Simulation summary

crystal  space group  system  theory  remark  result
gas-phase reaction Ti(OEt)4 + H2 → TiH(OEt)3 + EtOH  -  -  PBE0-D3(BJ)  not checked against measurements; the saddle lies below the separated products  single-step enthalpy of the transition state relative to separated reactants at 298 K 128.2 kJ mol⁻¹; ΔS^‡ of the elementary step at 298 K and 1 bar, vs. separated reactants -137 J/(mol K)
neutral C atom interacting with a neutral Cl atom in vacuum  -  spin treatment: unrestricted, state: lowest found  scalar-relativistic r²SCAN  -  spin-squared expectation value ⟨S²⟩ at 0.1 Å 3.75; spin-squared expectation value ⟨S²⟩ at 0.125 Å 3.75; spin-squared expectation value ⟨S²⟩ at 0.15 Å 3.75; spin-squared expectation value ⟨S²⟩ at 0.2 Å 3.75; spin-squared expectation value ⟨S²⟩ at 0.25 Å 0.76; spin-squared expectation value ⟨S²⟩ at 0.3 Å 0.76
Si(110), with one H on each top Si atom, then modified (added H: 4.8 per nm²)  -  recoil ejection of SiH3 from the surface, 4.104 eV of recoil energy imparted along the outward normal to the entire SiH3 moiety, attached via 1 Si–Si bond with its Si lying 0.97 Å beneath the topmost atom, 1.25 nm² simulation cell, 0 K, single run  r²SCAN molecular dynamics  -  upward displacement of the SiH3 after 11.73 fs 0.57 angstrom; upward displacement of the SiH3 after 21.92 fs 1.01 angstrom; upward displacement of the SiH3 after 37.24 fs 1.55 angstrom; upward displacement of the SiH3 after 55.31 fs 2.03 angstrom; upward displacement of the SiH3 after 79.51 fs 2.50 angstrom
the reaction MoCp2Cl2* + H* → MoCp2Cl* + HCl* on Mo(110)  -  -  r²SCAN+rVV10//rev-vdW-DF2  this method puts whole depositions too far uphill  reaction energy with each species adsorbed separately -0.78 eV
α-quartz SiO2  -  Al at the Si position complexed with C at the Si position, q = 0, point group C1  PBEsol at r²SCAN's lattice  -  minimum C-O bond distance at the defect site 1.248 angstrom
polar orthorhombic (Pca21) HfO2 with Mg on 3.12% of the cation sites and compensating vacancies on 1.56% of the O sites  -  (001) film at +1% biaxial strain, one quasi-random Hf31MgO63 cell, uniform polarization reversal with oxygen crossing the cation planes, through Pbcm  r2SCAN meta-GGA  the same calculation in r2SCAN+rVV10 missed its lab check; real films switch at far lower fields  homogeneous-switching coercive field from the path's steepest slope, forward 18.1 MV/cm; intrinsic coercive field from the maximum slope of the switching path, backward 18.1 MV/cm
Ge  -  substitutional Al atom, 1×10²⁰ cm⁻³ of defects in the -1 charge state, neglecting phonon-carrier scattering  HSE06 (partly with r²SCAN force constants) + T-matrix and Boltzmann transport  the same calculation in r2SCAN missed its lab check on dopants that give free carriers  decrease in the lattice contribution to the thermal conductivity at 300 K 16 %; extra thermal resistivity at T = 300 K 2.8 m K/kW
the gas-phase dissociation B(O)Me⁺ → BO + CH3⁺  -  -  ωB97M-V//ωB97X-D3(BJ)  not checked against measurements  0 K dissociation energy 2.76 eV
SiH2N(C(CH3)(NCH(CH3)2))(CH(CH3)2) adsorbed at the NiSi(111) facet with mixed nickel and silicon termination  -  -  RPBE//rev-vdW-DF2  the same calculation in rev-vdW-DF2 missed its lab check  E_form using CH4, NH3, SiH4 and H2 gases as references 7.99 eV
tetragonal SrTiO3(001) exposing a bare TiO2 surface plane  -  etch step *Ti + *OH + HCl(g) → *Ti-Cl + H2O(g) (HCl turning OH into H2O, with its Cl going to Ti; once the site has reacted with 1 HCl), cell area 1.21 nm²  transition-state theory on r²SCAN+rVV10  not checked against measurements; a barrierless path may exist; the barrier may be largely the molecule's release from another site; the products lie above the transition state  log10 of the rate coefficient in s⁻¹ for crossing the activation barrier from the adsorbed state, 25 °C 5.7; log10 of the rate coefficient in s⁻¹ for crossing the activation barrier from the adsorbed state, 250 °C 8.9; log10 of the rate coefficient in s⁻¹ for crossing the activation barrier from the adsorbed state, 600 °C 10.6
regular Si-O bonding site near the all-amorphous interface of SiO2 on InGaZnO4  -  0.4 Å into the amorphous InGaZnO4 from interface 1, total charge 0, reaction: among the atoms of Si-O + a free H atom, a step that breaks In-O, In-O and Zn-O and forms In-O, Zn-O, Zn-O and O-H  r2SCAN meta-GGA  one path at one site in one model; a more direct path may be much lower; not checked against measurements  energy of the transition state relative to the neutral site alone and a free H atom 0.54 eV
the aqueous cleavage of the Si-H bond of SiH(GeH3)F-H (a cluster model of SiGe) by HF  -  3 further explicit waters, etchant at 1 mol/L, associative path  r²SCAN-D4/SMD//B3LYP-D4  this method missed its lab check; the change with temperature is unreliable  log10 k (Eyring, per bond, k in s⁻¹, 80 °C, 1 M etchant) 4.9
ZnInGaO4  R3m, rhombohedral  Na at the In position, ordered model, q = -2, n_def = 1×10²⁰ cm⁻³, T = 300 K, BTE-RTA without phonon-carrier scattering  HSE06 (partly with r²SCAN force constants) + T-matrix and Boltzmann transport  the same calculation in r2SCAN missed its lab check on dopants that give free carriers; the defect's scattering is probably a little low; the change in the bonds probably reaches beyond the atoms calculated; the real, disordered material conducts heat much less well  frequency up to which the spectral thermal conductivity integrates to 50% of κ_lat 1.6 THz; phonon MFP at 50% thermal conductivity accumulation 200 nm
freestanding (010)-oriented monoclinic ZrO2 (P21/c) thin film with a thickness of 6 cation layers  -  double-sided HF adsorption, 1 per side per 27 Å² cell  HSE06 on r²SCAN+rVV10 geometries  not checked against measurements; sensitive to the arrangement of H; the k-mesh can miss a band edge  mean IE of the two faces 8.64 eV; mean of the top- and bottom-surface EAs 3.19 eV; calculated band-gap energy (counting any surface states) 5.45 eV
parallel-stacked bilayer BN (Ab Bc registry)  -  biaxial strain of +1%, stacking sequence read from the bottom up, capital letters denote anions  rev-vdW-DF2 with spin-orbit coupling  not checked against measurements  ⟨φ⟩_top − ⟨φ⟩_bottom (layer averages of the electrostatic potential at the atoms) 136.0 mV
Ti(N(CH3)2)4 adsorbed on Si-terminated TiSi(210) (axes b < c < a)  -  -  rev-vdW-DF2  some starts fell apart, so it may be short-lived  minimum adsorbate–surface Ti–Si distance 2.62 angstrom; minimum adsorbate–surface N–Ti distance 2.13 angstrom; maximum Ti-N bond length within the adsorbate 2.33 angstrom; maximum C-N bond length within the adsorbate 1.48 angstrom